Calculated properties

| Compound | Symmetry | System | Method | Remark | Lowest stable charge state [e] |
|---|---|---|---|---|---|
| stibnite antimony trisulfide | - | tantalum dopant on an antimony site, on the 4c site with 5 S neighbours at a mean 2.70 Å | HSE06 | a lower state may be missing; a charge may not be stable | -2 |
| α-germanium selenide | #62 | cadmium dopant on a germanium site | DD-RSH-CAM | a charge may not be stable | -2 |
| indium nitride | - | iridium dopant on an indium site | r2SCAN with HSE06 band edges | this method missed its lab check | 0.00 |
| bixbyite scandium oxide | - | tantalum dopant on a scandium site, on the 24d site with 6 O neighbours at a mean 2.12 Å | HSE06 | a charge may not be stable | -2 |
| PZT 50/50 | #160 | rhodium dopant on a titanium site | HSE06 | a further charge may be stable; the carriers may be the host's own; a charge may not be stable | -3 |
| magnesium aluminate spinel | - | vanadium dopant on a magnesium site | HSE06 | a charge may not be stable; this method missed its lab check | -1 |
| Mg3CdTe4 | P-43m | Cu on Cd's site, an ordered alloy | HSE06 | this method missed its lab check | -1 |
| Al₇BN₈ | #8 | rhenium dopant on a boron site, an ordered alloy | DD-RSH-CAM | a charge may not be stable; the carriers may be the host's own | -4 |
| wurtzite cadmium selenide | #186 | rhenium dopant on a cadmium site | r2SCAN+rVV10 with HSE06 band edges | - | 0.00 |
| MgSe₄Zn₃ | #215 | phosphorus dopant on a selenium site, an ordered alloy | r2SCAN with HSE06 band edges | this method missed its lab check | -1 |
| cubic lanthanum oxide | - | platinum dopant on a lanthanum site, on the 24d site with 6 O neighbours at a mean 2.45 Å | r2SCAN with HSE06 band edges | - | -3 |
| ferroelectric lithium niobate | - | iron dopant on a lithium site | HSE06 | a charge may not be stable; a further charge may be stable; this method missed its lab check | -1 |
| LiNbO3-type lithium tantalate | - | phosphorus dopant on a tantalum site | HSE06 | - | -2 |
| rutile GeO2 | P42/mnm | Ir on Ge's site | DD-RSH-CAM | - | -1 |
| HfZrO4 | P-1 | interstitial Co, an ordered alloy | r2SCAN with HSE06 band edges | a lower state may be missing; a further charge may be stable | -1 |
| cadmium telluride | - | phosphorus at an interstitial site | HSE06 | a lower state may be missing; a further charge may be stable; this method missed its lab check | -1 |